We ran r2SCAN on K2TlFe3O6 in C2/m, no. 12 and found that its formation energy is -1.4 eV atom⁻¹.
When CrNiSi2 in P21, no. 4 is calculated with PBE, the formation energy is -0.4 eV atom⁻¹.
Experiment gives CaWO4 (I41/a) a formation enthalpy of -1645.2 kJ/mol, or -2.8418 eV/atom (single crystal, 298 K). We ran HSE06 on CaWO4 in I41/amd, no. 141 and found that its formation energy is -2.6 eV atom⁻¹.
When SeOBr2 (phase not stated) is measured, the formation enthalpy is -140 kJ/mol (298.15 K). When SeOBr2 in Cm, no. 8 is calculated with r2SCAN+D4, the formation energy is -0.3 eV atom⁻¹.
When BaCdSn in C2/m, no. 12 is calculated with r2SCAN, the formation energy is -0.6 eV atom⁻¹.
We ran HSEsol on BiCu2TeBr3 in P3m1, no. 156 and found that its formation energy is -0.5 eV atom⁻¹.
When TiGeO4 in Cmmm is calculated with r2SCAN, the formation energy is -2.6 eV atom⁻¹.
We ran r2SCAN+U on Mn5ZrSi8O24 in P4/nbm, no. 125 and found that its formation energy is -2.9 eV atom⁻¹.
When Cu2Fe2S3 in Cmcm, no. 63 is calculated with r2SCAN+rVV10, the formation energy is -0.3 eV atom⁻¹.
We ran PBE on Ni9As in P4/m, no. 83 and found that its formation energy is 0.0 eV atom⁻¹.
We ran r2SCAN on Na2FeScS4 in P2/m, no. 10 and found that its formation energy is -1.4 eV atom⁻¹.
We ran r2SCAN on LuOsIrB2 in C2/c, no. 15 and found that its formation energy is -0.7 eV atom⁻¹.
When TlTa2Se4 in P3m1, no. 156 is calculated with vdW-DF-cx, the formation energy is -0.7 eV atom⁻¹.
When BeGaBS4 in I-4, no. 82 is calculated with HSEsol, the formation energy is -0.8 eV atom⁻¹.
We ran PBE on K3SbSe4 in I-43m, no. 217 and found that its formation energy is -0.9 eV atom⁻¹.
When RbPt4Sb2 in C2/m, no. 12 is calculated with r2SCAN+rVV10, the formation energy is -0.4 eV atom⁻¹.
When Cs2CuMoF6 in Fm-3m, no. 225 is calculated with r2SCAN+U, the formation energy is -2.6 eV atom⁻¹.
When Lu3Co8Zn in R-3m, no. 166 is calculated with r2SCAN, the formation energy is -0.2 eV atom⁻¹.
When Th2PaO6 in P-3m1, no. 164 is calculated with HSE06, the formation energy is -3.9 eV atom⁻¹.
We ran r2SCAN on EuMg2NbN4 in Fmm2 and found that its formation energy is -1.1 eV atom⁻¹.
When Mn6Ru2Pt in I4/mmm, no. 139 is calculated with r2SCAN, the formation energy is -0.3 eV atom⁻¹.
When K2PtCr9S16 in P-1, no. 2 is calculated with r2SCAN, the formation energy is -1.1 eV atom⁻¹.
We ran r2SCAN on AgCaF5 in C2/c (no spin) and found that its formation energy is -2.5 eV atom⁻¹.
When LaGeRuO6 in P-31m, no. 162 is calculated with r2SCAN, the formation energy is -2.1 eV atom⁻¹.